tetragonal In4Ga2P3As3 (P-4m2), neutral antisite arsenic on the indium sublattice (site 1 of 2), 24-atom cell, from the pure elements by vdW-DF-C09 (remark: doubtful: it includes the strain energy of another functional's geometry) -> defect formation energy 1.7 eV
hexagonal WMo3Se8 (P-6m2), antimony-for-tungsten substitution, 1 in 4 by rVV10 -> ΔE_sub 4.3 eV
monoclinic Sc5SnTe5 (C2/m), (100) face, 12.2 Å film by hybrid DFT (HSE06) -> calculated band-gap energy 0.0 eV
orthorhombic Pb4Se3Te (Imm2), (100) face, 12.4 Å film by DFT (PBEsol) -> ionisation energy 4.4 eV
Heusler NbCo2Al (Fm-3m), nickel-for-cobalt substitution, 1 in 16 by MACE-MPA-0 (machine-learned potential) -> ΔE_sub 0.0 eV
orthorhombic Y3RhPd2InSn2 (Amm2), (110) face, 5.3 Å film by DFT (PBEsol) -> surface energy γ 1.5 J m⁻²
rhombohedral NiGaSnSiO6 (R3) by BLYP -> DOS near EF (about ±0.4 eV) 0.317 states/eV per atom, spin polarization near EF -44.77 %, largest atomic spin magnetic moment 1.501 Bohr magnetons
Zr5ZnSn3 (P63/mcm), In substituting for Zn, 1 in 4 by DFT (PBEsol) -> DOS near EF (about ±0.4 eV) 0.699 states/eV per atom
orthorhombic Ca3ZnCd3 (Imm2) by BEEF-vdW -> formation energy from the elements -0.3 eV/atom
VNi2Ga (Fm-3m), (110) surface, 4.0 Å film by PET-OMat-S (machine-learned potential) -> surface energy γ 1.7 J m⁻²
monoclinic InAlPAs (Cm), (010) face, 4.1 Å film by DFT (r2SCAN) -> electron affinity χ 3.6 eV
D022 NbAl3 (I4/mmm), Ta substituting for Al (site 2 of 2), 1 in 27 by DFT (PBEsol) -> ΔE_sub 2.0 eV